r2SCAN+rVV10 predicts that a neutral Mo_i center in rhombohedral WMoS3Te (R3m) (24-atom cell) has a largest atomic shift in the host crystal of 0.086 Å.